DFT results

RbHoS₂ (101̄4)/Ca₂SiO₄ (010) stack
functional: r2SCAN+rVV10
work of separation: 0.922 J/m²
shortest distance across: 2.16 Å
interface dipole: 0.688 eV

In (101)/FeCo (110) stack, coincidence cell 2
functional: r2SCAN+rVV10
work of separation: 2.50 J/m²
shortest distance across: 2.52 Å
contact potential: -0.980 eV

ZrB₁₂ (100)/Sr₂Si (001) stack
functional: r2SCAN+rVV10
remark: this method failed a lab check: work of separation
work of separation: 2.02 J/m²

Cr (110)/CaO (001) (rock salt structure) stack
functional: r2SCAN+rVV10
remark: this method failed a lab check: a work of adhesion's change between two substrates
work of separation: 1.39 J/m²
work of adhesion (at most twice the metal's surface energy): 1.39 J/m²
contact angle: 124 degrees

ZrRh₃ (111)/BaCu₂O₂ (100) stack
functional: r2SCAN+rVV10
remark: this method failed a lab check: work of separation
work of separation: 1.94 J/m²

C2/c LiTa3O8(010) on P-421m BaS3(001)
functional: r2SCAN+rVV10
work of separation: 0.572 J/m²
shortest distance across: 2.50 Å
interface dipole: 0.351 eV

Fe (100)/TmIn₃ (100) stack
functional: r2SCAN+rVV10
work of separation: 2.35 J/m²
shortest distance across: 2.67 Å
contact potential: -0.481 eV

β-MoTe₂ (001)/tetragonal ZrO₂ (101) stack
functional: r2SCAN+rVV10
remark: this method failed a lab check: work of separation
work of separation: 0.481 J/m²

P63/mmc MgMoN2(10-10) on I-42d ZnSiAs2(100)
functional: r2SCAN+rVV10
work of separation: 1.19 J/m²
shortest distance across: 2.59 Å
interface dipole: -0.447 eV

NiMnSb (100)/TiN (100) stack
functional: r2SCAN+rVV10
work of separation: 2.88 J/m²
shortest distance across: 1.84 Å
contact potential: 1.17 eV

P21/m Nb2Se3(10-1) on Fm-3m BaF2(110)
functional: r2SCAN+rVV10
remark: this method failed a lab check: work of separation
work of separation: 0.395 J/m²

Ni₃P (110)/RaF₂ (110) stack
functional: r2SCAN+rVV10
remark: this method failed a lab check: work of separation
work of separation: 0.400 J/m²

TiAl (001)/TaB₂ (101̄2) stack
functional: r2SCAN+rVV10
work of separation: 5.53 J/m²
shortest distance across: 2.20 Å
contact potential: -0.296 eV

Pnma SrCaGe(100) on Fm-3m SrTe(100)
functional: r2SCAN+rVV10
work of separation: 0.721 J/m²
shortest distance across: 3.13 Å
interface dipole: -0.438 eV

Ni₃S₂ (011̄2)/CsCl (110) stack
functional: r2SCAN+rVV10
remark: this method failed a lab check: work of separation
work of separation: 0.710 J/m²

BaTe (100)/triclinic HfZrO₄ (101) [baddeleyite (-101)] stack, coincidence cell 2
functional: r2SCAN+rVV10
work of separation: 0.880 J/m²
shortest distance across: 2.52 Å
interface dipole: -0.274 eV